DFT results

We ran HSE06 on BeHg3S2Se2 in Fmm2, #42 (+2% biaxial strain in the (001) plane) and found that its calculated VBM–CBM gap is 1.06 eV.